DFT results

At the r²SCAN level, the Σ5 (001) twist grain boundary in fluorite NiSi2 (remark: not checked against measurements; a lower structure may exist) shows a separation work of 2.41 J/m².
At the PBE0-D3(BJ)//ωB97X-D3(BJ) level, the gas-phase ion-pair process e⁻ + NbO(NH$_{2}$)$_{3}$ → NbO(NH$_{2}$)$_{2}$⁺ + NH$_{2}$⁻ + e⁻ (remark: not checked against measurements; a structure keeps a stray imaginary mode) shows a 0 K thermochemical limit for the reaction of 10.38 eV.
At the rev-vdW-DF2 level, interstitial nitrogen just below the ruthenium (0001) surface (1.7 N atoms/nm², most stable site 2.15 to 4.3 Å deep) shows a N height above the topmost atoms of the clean surface of -3.08 angstrom, a d$_{min}$(N–Ru) of 2.01 angstrom and a Bader charge of the nitrogen atom of -1.03 e.
According to transition-state theory on ωB97M-V//r2SCAN+rVV10, tricarbonyl(cycloheptatriene)molybdenum adsorbed on amorphous TiO$_{2}$ with 4.1 OH/nm² (1.46 nm² cell) (remark: not checked against measurements; one patch of a glass that a learned potential made) has an Arrhenius E$_{des}$ for intact molecular desorption at 250 °C of 0.98 eV, a common logarithm of k$_{des}$ in s⁻¹ for the molecularly adsorbed species leaving intact at 150 °C of 6.7, a common logarithm of k$_{des}$ in s⁻¹ for the molecularly adsorbed species leaving intact at 250 °C of 8.9, a common logarithm of k$_{des}$ in s⁻¹ for the molecularly adsorbed species leaving intact at 350 °C of 10.4 and a common logarithm of k$_{des}$ in s⁻¹ for the molecularly adsorbed species leaving intact at 450 °C of 11.5.
According to PBEsol on r2SCAN+rVV10 geometries, a freestanding (001)-oriented ZrO$_{2}$ thin film 6 cation layers thick, cut from the ferroelectric orthorhombic Pca2_1 phase (polar axis c, at +1.5% biaxial strain, bare, faces named by its polarization as cut) (remark: not checked against measurements) has a relative energy of the identically strained bulk counterpart (unstrained monoclinic P21/c bulk taken as zero) of 78.6 meV per cation.
At the HSE06 ΔSCF on r2SCAN+rVV10 geometries level, a C atom (in C8H25MoN4; bonded to 3 H and N; one of 8 alike) of reacted Mo(NMe2)4 (turned into C8H25MoN4 (with H from the slab, on O)) on amorphous Al$_{2}$O$_{3}$ with 7.2 OH groups/nm² (coverage 0.90 per nm²) (remark: its lab check passed, but had no case like this; one small patch, and a learned potential made the glass; the surface is metastable, as it has a lower form; other products may be lower) shows a C 1s core-level binding energy (CLBE, from the surface's pre-adsorption vacuum level, aligned to one measured peak) of 291.32 eV.
At the LAK on r2SCAN geometries level, an O atom (neighbours In at 2.06 Å (which has 4 O), In at 2.15 Å (4 O), In at 2.24 Å (6 O); 3.65 Å from the defect) at an O vacancy holding one H (charge 0; as H on metal; the missing O was bonded to 1 In, 2 Ga and 1 Zn; nearest metals In at 1.8 Å, Ga at 2.0 Å, Zn at 2.2 Å, Ga at 2.5 Å and Ga at 3.5 Å) in amorphous In-Ga-Zn-O (In:Ga:Zn = 3:2:1) (remark: not checked against measurements; a learned potential made the glass; it may ionize in a larger cell; this form is never the stable one in HSE06) shows a ¹⁷O a$_{iso}$ of -46.6 MHz, a principal ¹⁷O HFCC (smallest in magnitude) of -36.5 MHz, a principal value of A(¹⁷O) with the second-largest magnitude of -36.9 MHz and a ¹⁷O hyperfine tensor eigenvalue of greatest magnitude of -66.4 MHz.
According to CCSD(T)//ωB97X-D3(BJ), the gas-phase dissociative electron attachment e⁻ + SnH3(NMe2) → SnH3⁻ + NMe2 (remark: not checked against measurements) has a 0 K thermochemical limit for the reaction of 0.74 eV.
At the DD-RSH-CAM level, interstitial Cr in beta-Ga2O3 [C2/m] shows a closest chromium–oxygen distance, charge state +5 of 1.93 angstrom, a closest chromium–oxygen distance, charge state +4 of 1.76 angstrom, a closest chromium–oxygen distance, charge state +3 of 1.89 angstrom, a closest chromium–oxygen distance, charge state +2 of 1.88 angstrom, a closest chromium–oxygen distance, charge state +1 of 1.89 angstrom and a closest chromium–oxygen distance, charge state 0 of 1.96 angstrom.
At the r²SCAN level, a free-standing 1.11 nm thick (100) film of IrSi [Pnma] (12 atomic layers, both faces Si-terminated and cut 1.00 Å above the next Ir layer, 300 K, current along [010]) (remark: not checked against measurements) shows a width-normalised Sharvin conductance G$_{Sh}$/W of 8.51 G₀/nm, a Sharvin conductance per unit cross section G$_{Sh}$/A of 0.594 ×10¹⁵ S/m², a ballistic conductance per unit area normalised by its bulk value of 0.873 and a (σ/τ)/(σ/τ)_bulk at equal constant τ of 0.627.
According to HISS, the point defect Cr$_{Si}$ in low quartz (SiO$_{2}$) (net spin 2 μB at charge 0 and 3 μB at charge -1) (remark: such values missed their lab check) has a vertical transition energy for radiative electron capture, initial charge state 0 of 2.24 eV, a vertical absorption energy for exciting an electron from the defect at charge -1 to the conduction band of 5.70 eV, a vertical optical emission energy, defect to valence band, charge -1 before capture of 3.27 eV and a vertical valence-band-to-defect transition energy, initial charge 0 of 6.74 eV.
According to vdW-DF2, GaCl$_{3}$ adsorbed on Ir(111)-(2×2)-O with 0.25 ML O in fcc hollows (coverage 0.98 per nm², reacted: split into GaCl2 (on Ir) and Cl (on Ir), 1 Ga-Cl bond opened) (remark: not checked against measurements; counts from the monomer, though the vapour can be largely dimers; other products may be lower) has a reactive adsorption energy from the gas (negative if exothermic) of -1.31 eV.
At the r²SCAN level, an O atom (bonded to 2 Ga and 1 Zn; 2.50 Å from the defect) at an O vacancy holding one H (charge +1; as H on metal; the missing O was bonded to 3 Ga; nearest metals Ga at 1.8 Å, Ga at 2.0 Å, Ga at 2.3 Å, Zn at 3.2 Å and Ga at 3.3 Å) in a-GaZnO (Ga:Zn = 2:1) (remark: not checked against measurements; a learned potential made the glass; without the cell's charged background, about 0.2 eV higher per unit of positive charge; with the core hole its sign may differ) shows an O 1s BE shift (initial state only) vs. mean O BE of the defect-free film of 0.04 eV and an initial-state oxygen 1s core-electron binding energy minus that of the same atom without the defect of -0.04 eV.
At the PBEsol (partly with r2SCAN force constants) + T-matrix and Boltzmann transport level, the point defect Zr$_{Ga}$ in GaAs (charge +1, no free-carrier scattering) (remark: the same calculation in r2SCAN missed its lab check on dopants that give free carriers; the defect's scattering is probably a little low; from a small supercell, whose images affect the defect strongly) shows a κ$_{L}$ at 300 K with 1 × 10¹⁷ defects/cm³ of 35.9 W m-1 K-1, a k$_{L}$ (300 K, defect conc. 1e18 cm⁻³) of 35.2 W m-1 K-1, a lattice thermal conductivity at 300 K for a defect concentration of 1 × 10¹⁹ cm⁻³ of 30.7 W m-1 K-1, a lattice thermal conductivity at 300 K for a defect concentration of 1 × 10²⁰ cm⁻³ of 19.2 W m-1 K-1 and a κ$_{lat}$(300 K) at a defect concentration of 1×10²¹ cm⁻³ of 8.14 W m-1 K-1.
According to RPBE + a Boltzmann size-effect model, Ti$_{2}$AlC MAX phase [P6$_{3}$/mmc, no. 194] (averaged over orientations, single crystal with fully diffuse surfaces) (remark: not checked against measurements; its bulk resistivity comes from a calculation that missed its lab check) has a thin-film resistivity at 295 K and 5 nm thickness of 46.3 μΩ·cm, a thin-film resistivity at 295 K and 10 nm thickness of 32.8 μΩ·cm, a thin-film resistivity at 295 K and 20 nm thickness of 25.4 μΩ·cm and a thin-film resistivity at 295 K and 50 nm thickness of 21.0 μΩ·cm.
At the ωB97X-D3(BJ) level, gaseous Ru(acac)2 (name: bis(acetylacetonato)ruthenium) shows a zero-point energy of 6.203 eV.